O on N's site with added H near the interface of Al2O3 on GaN(0001) (interface 1 (Al2O3 on Ga-polar GaN(0001)), 0.9 Å into the GaN) was studied in TASK (remark: one site in one model; shallow levels aren't counted), where its stable charge with the Fermi level at the VBM of GaN equals 2 e and its stable charge with the Fermi level at the CBM of GaN equals 0.00 e. a gallium dangling bond bonded to three N with Ge substituted for the gallium atom, near the interface of SiO2 on the polar faces of GaN (interface 1 (SiO2 on Ga-polar GaN(0001)), 0.6 Å into the GaN) was studied in TASK (remark: one site in one model; shallow levels aren't counted; the defect moves or rebonds away from this site; the carrier is trapped on other atoms nearby), where its stable charge with the Fermi level at the VBM of GaN equals 2 e and its stable charge with the Fermi level at the CBM of GaN equals -1 e. a •N≡Ga3 dangling bond with the N replaced by S, near the interface of Si3N4 on polar-face GaN (interface 2 (Si3N4 on N-polar GaN(000-1)), 1.0 Å into the GaN) was studied in HSE06 (remark: one site in one model; shallow levels aren't counted; the carrier is trapped on other atoms nearby), where its stable charge with the Fermi level at the VBM of GaN equals 2 e and its stable charge with the Fermi level at the CBM of GaN equals 0.00 e. an N vacancy near the interface of pseudomorphic Al0.25Ga0.75N on GaN(0001) (1.6 Å into the Al0.25Ga0.75N from interface 2, the N face, (000-1), of GaN against Al0.25Ga0.75N) was studied in HISS (remark: one site in one model; shallow levels aren't counted), where its stable charge with the Fermi level at the VBM of GaN equals 3 e and its stable charge with the Fermi level at the CBM of GaN equals -1 e. Within HSE06, an N vacancy near the interface of Al2SiO5 on GaN(0001) (6.2 Å into the GaN from interface 2, the N face, (000-1), of GaN against Al2SiO5, at a site bonded to 4 Ga) (remark: one site in one model; shallow levels aren't counted) is found to have a stable charge with the Fermi level at the VBM of GaN of 3 e and a stable charge with the Fermi level at the CBM of GaN of -1 e. Within HISS, oxygen vacancy near the HfO2/GaN(0001) interface (1.5 Å deep in a-HfO2 on N-face GaN (000-1), interface 2, 3 Hf neighbours) (remark: one site in one model; shallow levels aren't counted; a nearby site is lower; a lower state of another sort isn't counted; the defect moves or rebonds away from this site; a lower structure may be missing) is found to have a stable charge with the Fermi level at the VBM of GaN of 2 e and a stable charge with the Fermi level at the CBM of GaN of 0.00 e.